Formula & Case & Method & Result \\
\hline
transition state of the gas-phase ligand exchange Ru(dmpd)2 + AlH3 → RuH(dmpd) + AlH2(dmpd) & singlet path, step 1 of 2; dmpd: 2,4-dimethylpentadienyl & ωB97X-D3(BJ) & magnitude of the imaginary frequency 212 cm-1; Ru-Al distance (additional bond between the two reactants) 3.24 Å; Ru-Al Mayer bond order (additional bond between the two reactants) 0.14; total Hirshfeld charge on the first reactant's atoms 0.39 e \\
transition state of the gas-phase reaction Si(CH3)2(N(CH3)2)2 + Si(OH)(OSiH3)3 → Si(CH3)2(N(CH3)2)(OSi(OSiH3)3) + HN(CH3)2 & singlet path; second reactant: a molecular model of a lone silanol; surface modeled: silica & ωB97X-D3(BJ) & magnitude of the imaginary frequency 88 cm-1; total Hirshfeld charge on the first reactant's atoms 0.40 e \\